Crystal; Space group; System; Theory; Remark; Result; lab value
Sn3Ge; P-4m2; -; r²SCAN; -; calculated band gap 0.00 eV; -
K6LiCoTa4O12F6; P-3m1; -; HSE; -; "calculated least direct gap 4.17 eV; calculated band gap with spin-orbit coupling 4.16 eV"; -
monoclinic MgAl₂Ta₂O₉ (magnesium aluminum tantalum oxide); Cc; -; r²SCAN; -; formation energy -3.14 eV per atom; -
orthorhombic LiTlPbO₄ (lithium thallium lead oxide); Imma; -; r²SCAN; -; formation energy -1.14 eV per atom; -
MgBe3Se4; I-42m; temperature: 300; r²SCAN; -; lattice thermal conductivity along c at 300 K by the Boltzmann equation in r2SCAN 25.54 W/(m K); -
Fe2O3; C2/m; -; HSE; -; formation energy -1.73 eV per atom; Fe2O3 (R-3c): formation enthalpy = -824.2 kJ/mol
MgTa4O11; C2; temperature: 300; Boltzmann equation in r2SCAN; -; "mean lattice thermal conductivity at 300 K by the Boltzmann equation in r2SCAN 3.91 W/(m K); mean width of the phonons, as a share of their frequency, at 300 K by the Boltzmann equation in r2SCAN 2.24 %; share of the lattice thermal conductivity that is tunnelling between modes at 300 K by the Boltzmann equation in r2SCAN 17.32 %"; -
tetragonal Mg₆In₂N (magnesium indium nitride); P4/mmm; -; r²SCAN; -; "resistivity at 300 K of a square wire 8 nm wide in r2SCAN, with any correction for spin-orbit coupling 23.8 μΩ cm; Drude lifetime of the electrons at 300 K in r2SCAN, with any correction for spin-orbit coupling 14.2 fs; phonon-limited resistivity at 77 K by Ziman's formula in r2SCAN, with any correction for spin-orbit coupling 1.86 μΩ cm; plasma energy in r2SCAN, with any correction for spin-orbit coupling 5.22 eV; rise of the phonon-limited resistivity with temperature at 300 K in r2SCAN, with any correction for spin-orbit coupling 0.376 % per K; ratio of the highest to the lowest resistivity by direction in r2SCAN, with any correction for spin-orbit coupling 1.33"; -
orthorhombic tin tungstate; Pnna; -; r²SCAN; -; "lattice thermal conductivity along a at 300 K by the Boltzmann equation in r2SCAN 1.80 W/(m K); lattice thermal conductivity along b at 300 K by the Boltzmann equation in r2SCAN 1.69 W/(m K); lattice thermal conductivity along c at 300 K by the Boltzmann equation in r2SCAN 1.52 W/(m K); free path beyond which half of the heat is carried at 300 K by the Boltzmann equation in r2SCAN 1.6 nm; mean lattice thermal conductivity with one isotope of each element at 300 K by the Boltzmann equation in r2SCAN 1.68 W/(m K); share of the heat-carrying phonons' scattering that is by four-phonon collisions at 300 K by the Boltzmann equation in r2SCAN 20.8 %"; -
orthorhombic Dy₃GaO₆ (dysprosium gallium oxide); Cmc2₁; -; HSE; 4f levels left out; calculated band gap 5.33 eV; -
cubic Al₄Bi₄SrBa₇O₂₄; P4̄3m; -; r²SCAN; -; magnetic moment 0.00 μB per atom; -
hexagonal VMoMn₂Si₂ (vanadium molybdenum manganese silicide); P6̄2m; -; r2SCAN, at 300 K with vibrations; -; volume at 300 K with vibrations by r2SCAN 13.26 Å³ per atom; -
monoclinic ZrScLi₂Sb₈O₁₅N; C2; gap: HSE06, wavelength: 589, thickness: 500; r2SCAN+rVV10 with independent particles and HSE06's gap, at long wavelengths; -; "long-wave refractive index by independent particles 2.13; long-wave birefringence by independent particles 0.051"; -
triclinic Lu₇BiMo₄O₂₄ (lutetium bismuth molybdenum oxide); P1; (2̄11)-oriented surface; r2SCAN+U; -; surface energy 0.91 J/m²; -
tetragonal Hf₃SiO₈; I4̄2m; -; r²SCAN; without LO-TO splitting; highest zone-center phonon 856 cm⁻¹; -
hexagonal Sc₃B₄S; P6̄m2; -; r²SCAN; -; bulk modulus 167 GPa; -
rhombohedral PbBiTe₄ (lead bismuth telluride); R3̄m; temperature: 300; Boltzmann equation in r2SCAN+rVV10; -; "mean lattice thermal conductivity at 300 K by the Boltzmann equation in r2SCAN 1.06 W/(m K); mean width of the phonons, as a share of their frequency, at 300 K by the Boltzmann equation in r2SCAN 3.69 %; share of the lattice thermal conductivity that is tunnelling between modes at 300 K by the Boltzmann equation in r2SCAN 17.00 %"; -
AlSi7C8; F-43m; -; r²SCAN; -; "contrast of the reflectance between polarisations at 633 nm 0 points; mean ε2 of the transitions between bands from 800 to 2500 nm 5.6; mean absorption of a small sphere in water from 700 to 1350 nm 21.4 μm² per μm³; mean absorption of a small sphere in water from 400 to 700 nm 1.5 μm² per μm³"; -
orthorhombic cesium aluminate; Cmce; -; r2SCAN0; -; formation energy -2.77 eV per atom; -
rhombohedral Mn₂Pb₇Si₆O₂₁; R32; -; r²SCAN; -; "density 6.59 g/cm³; energy above competing phases 18 meV/atom; cohesive energy 5.42 eV/atom"; -
tetragonal Nb-Mo-Ga compound Nb₂MoGa; P4₂/mmc; -; r²SCAN; -; volume 16.4 Å³ per atom; -
Ca4MgHgAs4; P21; -; r²SCAN; -; magnetic moment 0.00 μB per atom; -
MgSiAs2; P41212; (100) surface; r²SCAN; -; surface energy 0.50 J/m²; -
monoclinic Sc₇Ti₄N₁₂ (scandium titanium nitride); C2/m; double counting: following, bands: r2scan, kelvin: 600, wavelength: 5000; r2SCAN+DMFT at 600 K with no U on the anions; -; "paramagnet's gap in DMFT's optics 0.0 eV; reflectance at 5000 nm by DMFT 93 %; absorption coefficient at 5000 nm by DMFT 28.7 per μm; weight of the conductivity under 0.5 eV by DMFT, as a share of the bands' 102 %; solar absorptance of a flat surface by DMFT 70 %; daylight transmittance of a metal's 10 nm film by DMFT 55 %"; -
In3As2P; I-4m2; -; r2SCAN+rVV10; -; "shear modulus 30 GPa; Young's modulus 78 GPa"; -
orthorhombic Sr₃Bi₂O (strontium bismuth oxide); Pbam; -; r2SCAN+rVV10; -; formation energy -1.63 eV per atom; -
tetragonal MgSi₃P₂; I4̄m2; -; r²SCAN; -; magnetic moment 0.00 μB per atom; -
CH2; Pnma; -; HSE06+D3; -; calculated band gap 7.88 eV; -
hexagonal TaNbS₄ (tantalum niobium sulfide); P6̄m2; -; r2SCAN, from the optical spectrum; -; plasma energy of the free electrons 2.95 eV; -
TaAlSi; Fdd2; (010) surface; r²SCAN; -; surface energy 2.21 J/m²; -
tetragonal CdCu₂SiTe₄; I4̄; -; r²SCAN; -; volume 28.1 Å³ per atom; -
rhombohedral HfTiC₂ (hafnium titanium carbide); R3̄m; -; r²SCAN; -; "root-mean-square Fermi velocity 7.12 10⁵ m/s; plasma frequency along a 3.74 eV; plasma frequency along b 3.74 eV; plasma frequency along c 3.89 eV"; -